Within PBEsol on rescaled r2SCAN geometries, cleavage along a (111) plane decorated with O interstitials in cubic copper (No. 225) (O coverage 4.52 atoms nm⁻² or 1 per 4 primitive 1×1 cells, no net cell charge, cleavage through a 2.06 Å interlayer gap) (remark: not checked against measurements) is found to have a change in the relaxed work of separation per O atom (its segregation energy from the crystal to the new surface, negative if it embrittles) of -2.03 eV, a relative change in the relaxed work of separation (from the pure crystal's) of -45.0 % and a relaxed work of separation (both faces together) of 1.809 J/m².